First-principles data

| Crystal | Case | Functional | Remark | Thermochemical threshold Eth(0 K) [eV] |
|---|---|---|---|---|
| the gas-phase dissociative electron attachment e⁻ + SiF2ClI → SiF2I⁻ + Cl | - | B2GP-PLYP-D3(BJ)//ωB97X-D3(BJ) | not checked against measurements | 1.90 |
| the gas-phase ion-pair formation e⁻ + NHiPr → MeCH=NH⁺ + CH3⁻ + e⁻ | parent molecule: isopropylaminyl radical | B2GP-PLYP-D3(BJ)//ωB97X-D3(BJ) | not checked against measurements | 10.08 |